First-principles data

Compound & Space group & Method & Voigt–Reuss–Hill shear modulus [GPa] & Modulus of elasticity (Hill average) [GPa] & Maximum phonon frequency at Γ (simulation cell) [1/cm] & Mixing energy relative to Al$_{2}$SiS and In$_{2}$SiS in the I$\bar{4}$2d structure [meV per atom] & Poisson's ratio (Voigt–Reuss–Hill average) & v$_{L}$ (polycrystal) [km/s] \\
\hline
Al3InSi2S2 & C2 & PET-MAD-S 1.6 (machine-learned potential) & 29.65 & 77.23 & 471.9 & 1.298 & 0.302 & 6.036 \\